First-principles data

surface reaction CHOH(ads) → COH(ads) + H(ads) on the Mo/N-terminated (001) plane of β-Mo$_2$N by harmonic transition-state theory on r2SCAN+rVV10//rev-vdW-DF2 (remark: the same calculation in rev-vdW-DF2 missed its lab check on barriers; the program warned about an electronic state; only an estimate, as no saddle converged) => log10(k$_1$/s⁻¹), forward step, T = 200 °C 10.2, log10(k$_1$/s⁻¹), forward step, T = 300 °C 10.7, log10(k$_1$/s⁻¹), forward step, T = 400 °C 11.1
AlHCl2(a) → AlCl2(a) + H(a) on the Mo(110) facet by harmonic transition-state theory on r2SCAN+rVV10//rev-vdW-DF2 (remark: the same calculation in rev-vdW-DF2 missed its lab check on barriers) => log10(k$_1$/s⁻¹), forward step, T = 200 °C 12.3, log10(k$_1$/s⁻¹), forward step, T = 300 °C 12.5, log10(k$_1$/s⁻¹), forward step, T = 400 °C 12.7, log10 of the site-normalized backward rate constant in s⁻¹ at unit coverages, 300 °C 11.0, log10 of the reactive sticking coefficient at 300 °C 0.0
H loss from cyclo[CH$_2$CHCHCHCH$_2$CHCHCH]* to the surface, giving cyclo[CCHCH$_2$CHCHCHCH$_2$CH]* + H*, on Rh(111) by harmonic transition-state theory on RPBE//rev-vdW-DF2 => log10(k$_1$/s⁻¹), forward step, T = 200 °C 7.9, log10(k$_1$/s⁻¹), forward step, T = 300 °C 8.8, log10(k$_1$/s⁻¹), forward step, T = 400 °C 9.5, log10 of the site-normalized backward rate constant in s⁻¹ at unit coverages, 300 °C 8.6
reaction Ru(C2H5)Cp(CO)2* + O* → Ru(cyclo[CCHCHCHCH])(C2H5)(CO)2* + OH* on Ru(0001) precovered with 7.5 O per nm², A = 1.59 nm² by harmonic transition-state theory on rev-vdW-DF2 (remark: this method missed its lab check on clean surfaces' barriers; an adsorbed state may be short-lived; a lower minimum lies just before the saddle; may be too fast, as any rise to the separated fragments isn't counted) => log10 of the forward rate constant in site⁻¹ s⁻¹ at 200 °C and unit coverages 9.8, log10 of the forward rate constant in site⁻¹ s⁻¹ at 300 °C and unit coverages 10.3, log10 of the forward rate constant in site⁻¹ s⁻¹ at 400 °C and unit coverages 10.8
detachment of CH$_3$C(O)CC(CH$_3$)O from the Ir adatom of Ir(CH$_3$C(O)CC(CH$_3$)O)* on Ir(211), with CH$_3$C(O)CC(CH$_3$)O remaining on the surface by harmonic transition-state theory on r2SCAN+rVV10//rev-vdW-DF2 (remark: the same calculation in rev-vdW-DF2 missed its lab check on barriers; no saddle, and the path may rise further) => log10(k$_1$/s⁻¹), forward step, T = 200 °C 5.4, log10(k$_1$/s⁻¹), forward step, T = 300 °C 6.6, log10(k$_1$/s⁻¹), forward step, T = 400 °C 7.5, log10 of the site-normalized backward rate constant in s⁻¹ at unit coverages, 300 °C 5.5
the reaction TiCpCl2* → TiCl2* + (Cp)* on N/Ti-terminated TiN(100) by harmonic transition-state theory on rev-vdW-DF2 (remark: this method missed its lab check on barriers; DFT didn't follow the whole path) => log10(k$_1$/s⁻¹), forward step, T = 200 °C 1.0, log10(k$_1$/s⁻¹), forward step, T = 300 °C 3.3, log10(k$_1$/s⁻¹), forward step, T = 400 °C 4.8, log10 of the site-normalized backward rate constant in s⁻¹ at unit coverages, 300 °C 11.0
reaction RuF4* → RuF3* + F* on Al-terminated RuAl(100) precovered with 5.6 CH3 per nm², A = 1.07 nm² by harmonic transition-state theory on optB88-vdW//rev-vdW-DF2 (remark: the same calculation in rev-vdW-DF2 missed its lab check on clean surfaces' barriers; the layer rearranges into a higher form than its reference, and a lower one may exist) => log10(k$_1$/s⁻¹), forward step, T = 200 °C 6.5, log10(k$_1$/s⁻¹), forward step, T = 300 °C 7.7, log10(k$_1$/s⁻¹), forward step, T = 400 °C 8.6, log10 of the site-normalized backward rate constant in s⁻¹ at unit coverages, 300 °C -3.3
reaction Ti(cyclo[CCHCHCHCH])(N(CH3)2)3* → Ti(N(CH3)2)3* + cyclo[CCHCHCHCH]* on Si-terminated C49-TiSi2(021) (axes a < c < b) by harmonic transition-state theory on r2SCAN+rVV10//rev-vdW-DF2 (remark: the same calculation in rev-vdW-DF2 missed its lab check on barriers) => log10(k$_1$/s⁻¹), forward step, T = 200 °C 4.9, log10(k$_1$/s⁻¹), forward step, T = 300 °C 6.4, log10(k$_1$/s⁻¹), forward step, T = 400 °C 7.5, log10 of the site-normalized backward rate constant in s⁻¹ at unit coverages, 300 °C 1.3
surface reaction Si$_3$H$_8$(ads) + Cl(ads) → SiH$_3$SiH$_2$SiH$_2$(ads) + HCl(ads) on Si-terminated PtSi(011) (lattice parameters b < a < c) by harmonic transition-state theory on r2SCAN+rVV10//rev-vdW-DF2 (remark: the same calculation in rev-vdW-DF2 missed its lab check on barriers) => log10 of the forward rate constant in site⁻¹ s⁻¹ at 200 °C and unit coverages -1.1, log10 of the forward rate constant in site⁻¹ s⁻¹ at 300 °C and unit coverages 1.2, log10 of the forward rate constant in site⁻¹ s⁻¹ at 400 °C and unit coverages 2.8, log10 of the site-normalized backward rate constant in s⁻¹ at unit coverages, 300 °C 5.9
reaction Si2H6* → 2 SiH3* on Si-terminated tetragonal MoSi2(112) precovered with 12.1 O per nm², A = 1.24 nm² by harmonic transition-state theory on r2SCAN+rVV10//rev-vdW-DF2 (remark: the same calculation in rev-vdW-DF2 missed its lab check on clean surfaces' barriers; the surface itself rearranges; the layer has a lower arrangement that the search missed; the layer rearranges into a lower form than its reference; may include a further rebuilding of the surface; only an estimate, as no saddle converged) => log10(k$_1$/s⁻¹), forward step, T = 200 °C -11.0, log10(k$_1$/s⁻¹), forward step, T = 300 °C -7.0, log10(k$_1$/s⁻¹), forward step, T = 400 °C -4.3, log10 of the site-normalized backward rate constant in s⁻¹ at unit coverages, 300 °C -6.9
reaction AlCpI* → AlI* + (Cp)* on Al/Ir-terminated IrAl(110) by harmonic transition-state theory on optB88-vdW//rev-vdW-DF2 (remark: the same calculation in rev-vdW-DF2 missed its lab check on barriers; DFT didn't follow the whole path) => log10(k$_1$/s⁻¹), forward step, T = 200 °C 5.8, log10(k$_1$/s⁻¹), forward step, T = 300 °C 7.3, log10(k$_1$/s⁻¹), forward step, T = 400 °C 8.4, log10 of the site-normalized backward rate constant in s⁻¹ at unit coverages, 300 °C 7.8
CHC(O)CF$_2$O* → CHC(CF$_2$)O* + O* on Cu(111) by harmonic transition-state theory on rev-vdW-DF2 (remark: this method missed its lab check on barriers) => log10(k$_1$/s⁻¹), forward step, T = 200 °C -3.0, log10(k$_1$/s⁻¹), forward step, T = 300 °C -0.1, log10(k$_1$/s⁻¹), forward step, T = 400 °C 1.9, log10 of the site-normalized backward rate constant in s⁻¹ at unit coverages, 300 °C 10.6
the reaction Cu(iPr-amd)* → Cu* + iPr-amd* on Al-terminated θ-CuAl2(001) precovered with 15.9 Al per nm², 1.83 nm² cell, iPr-amd: N,N'-diisopropylacetamidinate by harmonic transition-state theory on optB88-vdW//rev-vdW-DF2 (remark: the same calculation in rev-vdW-DF2 missed its lab check on clean surfaces' barriers; the barrier may be too high, as the path starts above the reactants' lowest state; the saddle has no imaginary mode on a rigid slab; may be too fast, as any rise to the separated fragments isn't counted) => log10(k$_1$/s⁻¹), forward step, T = 200 °C 9.6, log10(k$_1$/s⁻¹), forward step, T = 300 °C 10.2, log10(k$_1$/s⁻¹), forward step, T = 400 °C 10.7, log10 of the reactive sticking coefficient at 300 °C 0.0
CNC(CH3)NC(a) → CNC(CH2)NC(a) + H(a) on the Co(0001) facet by harmonic transition-state theory on RPBE//rev-vdW-DF2 => log10(k$_1$/s⁻¹), forward step, T = 200 °C -9.2, log10(k$_1$/s⁻¹), forward step, T = 300 °C -5.5, log10(k$_1$/s⁻¹), forward step, T = 400 °C -3.0, log10 of the site-normalized backward rate constant in s⁻¹ at unit coverages, 300 °C 0.4
splitting of adsorbed CH$_2$CCH$_2$ into adsorbed CH$_2$CCH and one hydrogen adatom on the nitrogen-terminated (10$\bar{1}$1) plane of epsilon-phase TaN by harmonic transition-state theory on r2SCAN+rVV10//rev-vdW-DF2 (remark: the same calculation in rev-vdW-DF2 missed its lab check on barriers) => log10(k$_1$/s⁻¹), forward step, T = 200 °C 9.1, log10(k$_1$/s⁻¹), forward step, T = 300 °C 9.8, log10(k$_1$/s⁻¹), forward step, T = 400 °C 10.3, log10 of the site-normalized backward rate constant in s⁻¹ at unit coverages, 300 °C 2.0, log10 of the reactive sticking coefficient at 300 °C 0.0
SiF$_3$I* → SiF$_2$I* + F* on the Si-terminated Mo$_3$Si(110) surface by harmonic transition-state theory on RPBE//rev-vdW-DF2 (remark: DFT didn't follow the whole path; the reactant is unbound in this method, so this means little) => log10(k$_1$/s⁻¹), forward step, T = 200 °C 1.9, log10(k$_1$/s⁻¹), forward step, T = 300 °C 3.7, log10(k$_1$/s⁻¹), forward step, T = 400 °C 4.9
reaction CNH2* → NH2* + C* on Si-terminated ZrSi2(021) (axes c < a < b) by harmonic transition-state theory on RPBE//rev-vdW-DF2 => log10(k$_1$/s⁻¹), forward step, T = 200 °C 9.2, log10(k$_1$/s⁻¹), forward step, T = 300 °C 9.9, log10(k$_1$/s⁻¹), forward step, T = 400 °C 10.4, log10 of the site-normalized backward rate constant in s⁻¹ at unit coverages, 300 °C -4.9
surface step TaBr5* + AlCl3* → AlBrCl3* + TaBr4* on the aluminum-terminated (110) face of Al3Ta by harmonic transition-state theory on optB88-vdW//rev-vdW-DF2 (remark: the same calculation in rev-vdW-DF2 missed its lab check on barriers; close to its periodic image, so may depend on the cell's size; further bonds break past the saddle) => log10 of the forward rate constant in site⁻¹ s⁻¹ at 200 °C and unit coverages 6.5, log10 of the forward rate constant in site⁻¹ s⁻¹ at 300 °C and unit coverages 7.5, log10 of the forward rate constant in site⁻¹ s⁻¹ at 400 °C and unit coverages 8.1, log10 of the site-normalized backward rate constant in s⁻¹ at unit coverages, 300 °C -0.1
SiF$_3$I* → SiF$_3$* + I* on the Si-terminated TaSi$_2$(10$\bar{1}$2) surface by harmonic transition-state theory on RPBE//rev-vdW-DF2 (remark: the reactant is unbound in this method, so this means little) => log10(k$_1$/s⁻¹), forward step, T = 200 °C 6.7, log10(k$_1$/s⁻¹), forward step, T = 300 °C 7.7, log10(k$_1$/s⁻¹), forward step, T = 400 °C 8.4
cyclo[C(CHC)CHCHCHCH](ads) → CHCHC(CHC)CHCH(ads) on Ni(111) by harmonic transition-state theory on RPBE//rev-vdW-DF2 => log10(k$_1$/s⁻¹), forward step, T = 200 °C 1.8, log10(k$_1$/s⁻¹), forward step, T = 300 °C 3.7, log10(k$_1$/s⁻¹), forward step, T = 400 °C 5.1, decadic logarithm of the backward rate coefficient in s⁻¹ at 300 °C 11.0
the reaction Rh(C2H5)F2* → Rh(C2H5)F* + F* on Al/Rh-terminated RhAl(110) by harmonic transition-state theory on RPBE//rev-vdW-DF2 => log10(k$_1$/s⁻¹), forward step, T = 200 °C 7.9, log10(k$_1$/s⁻¹), forward step, T = 300 °C 8.8, log10(k$_1$/s⁻¹), forward step, T = 400 °C 9.4, log10 of the site-normalized backward rate constant in s⁻¹ at unit coverages, 300 °C 7.1
surface step Ni(CO)(ads) → Ni(ads) + CO(ads) on NiAl(110) with mixed Al/Ni termination by harmonic transition-state theory on r2SCAN+rVV10//rev-vdW-DF2 (remark: the same calculation in rev-vdW-DF2 missed its lab check on barriers) => log10(k$_1$/s⁻¹), forward step, T = 200 °C 5.4, log10(k$_1$/s⁻¹), forward step, T = 300 °C 6.6, log10(k$_1$/s⁻¹), forward step, T = 400 °C 7.4, log10 of the site-normalized backward rate constant in s⁻¹ at unit coverages, 300 °C 10.7
formation of SiCl$_2$OC(CH$_3$)(CHC(CH$_3$)(O))* and Cl* from SiCl$_3$OC(CH$_3$)(CHC(CH$_3$)(O))* on MnP-structured RhSi(011) terminated by Si atoms (axes chosen so that b < a < c) by harmonic transition-state theory on rev-vdW-DF2 (remark: this method missed its lab check on barriers; a lower, chelated state may have been missed) => log10(k$_1$/s⁻¹), forward step, T = 200 °C 3.6, log10(k$_1$/s⁻¹), forward step, T = 300 °C 5.1, log10(k$_1$/s⁻¹), forward step, T = 400 °C 6.2
fragmentation of adsorbed SiHCH$_2$CHCH$_2$ into CH$_2$CHCH$_2$ and SiH adspecies on Si-terminated NiSi$_2$(111) by harmonic transition-state theory on optB88-vdW//rev-vdW-DF2 (remark: the same calculation in rev-vdW-DF2 missed its lab check on barriers; no saddle, as the path falls straight to the products) => log10(k$_1$/s⁻¹), forward step, T = 200 °C 7.6, log10(k$_1$/s⁻¹), forward step, T = 300 °C 8.8, log10(k$_1$/s⁻¹), forward step, T = 400 °C 9.6, log10 of the site-normalized backward rate constant in s⁻¹ at unit coverages, 300 °C 11.3
surface reaction SiF$_2$I$_2$* → SiF$_2$I* + I* on the Si-terminated IrSi(011) surface (axes b < a < c) by harmonic transition-state theory on rev-vdW-DF2 (remark: this method missed its lab check on barriers) => log10(k$_1$/s⁻¹), forward step, T = 200 °C 11.9, log10(k$_1$/s⁻¹), forward step, T = 300 °C 12.1, log10(k$_1$/s⁻¹), forward step, T = 400 °C 12.3, log10 of the site-normalized backward rate constant in s⁻¹ at unit coverages, 300 °C -4.0, log10 of the reactive sticking coefficient at 300 °C -0.2
AlBr$_3$* → AlBr$_2$* + Br* on W(110) by harmonic transition-state theory on rev-vdW-DF2 (remark: this method missed its lab check on barriers; a pose with a barely broken bond is lower) => log10(k$_1$/s⁻¹), forward step, T = 200 °C 12.4, log10(k$_1$/s⁻¹), forward step, T = 300 °C 12.4, log10(k$_1$/s⁻¹), forward step, T = 400 °C 12.4
the reaction CH2CNHCH2* → CH2CNHCH* + H* on Co/Si-terminated CoSi(100) by harmonic transition-state theory on RPBE//rev-vdW-DF2 => log10(k$_1$/s⁻¹), forward step, T = 200 °C 8.6, log10(k$_1$/s⁻¹), forward step, T = 300 °C 9.4, log10(k$_1$/s⁻¹), forward step, T = 400 °C 10.0, log10 of the site-normalized backward rate constant in s⁻¹ at unit coverages, 300 °C 9.8
δ-Ni$_2$Si(100) (axes b < a < c), Ni-terminated: cyclo[CH(SiCl$_3$)CHCHCHCH]* → cyclo[CH(SiCl$_2$)CHCHCHCH]* + Cl* by harmonic transition-state theory on RPBE//rev-vdW-DF2 (remark: the barrier may be too low, as DFT didn't follow the whole path) => log10(k$_1$/s⁻¹), forward step, T = 200 °C -5.5, log10(k$_1$/s⁻¹), forward step, T = 300 °C -2.3, log10(k$_1$/s⁻¹), forward step, T = 400 °C 0.0, log10 of the site-normalized backward rate constant in s⁻¹ at unit coverages, 300 °C -7.6, log10 of the reactive sticking coefficient at 300 °C -14.4
reaction of surface-bound NH$_3$ with one chlorine adatom to yield NH$_2$ and HCl, both adsorbed, on the Si-terminated (210) face of TiSi (b axis shortest, a axis longest) by harmonic transition-state theory on r2SCAN+rVV10//rev-vdW-DF2 (remark: the same calculation in rev-vdW-DF2 missed its lab check on barriers; a lower minimum lies just before the saddle) => log10 of the forward rate constant in site⁻¹ s⁻¹ at 200 °C and unit coverages -4.9, log10 of the forward rate constant in site⁻¹ s⁻¹ at 300 °C and unit coverages -1.7, log10 of the forward rate constant in site⁻¹ s⁻¹ at 400 °C and unit coverages 0.5